First-principles data

compound  space group  case  theory  remark  result  measured
CdSn2ZnO4  P4/nmm  -  r2SCAN+D3(BJ)  -  computed minimum direct energy gap 1.272 eV  -
In1 S1  -  two-dimensional crystal, uniaxially strained by +2.4% along a shortest lattice vector  PBE+D3(BJ)+SOC  -  strain energy per atom 3.031 meV atom⁻¹; uniaxial stress as force per unit width (positive for tension) 1.193 N/m  -
O2 Zr1  P4_2/nmc, #137  (001) biaxial strain, ε = -2.4%  GW (G0W0 from PBE)  -  computed minimum direct energy gap 5.838 eV  O2 Zr1 (tetragonal, P42/nmc): smallest direct gap = 5.87 eV (film, nanostructure, 5 nm layers in Al2O3 nanolaminate, Al2O3 absorption subtracted, optical transmission and reflection)
RbP2BiSe6  P21  -  PBE+D3(BJ)  doubtful  reciprocal of the direction-averaged inverse hole effective mass 1.932 mₑ  -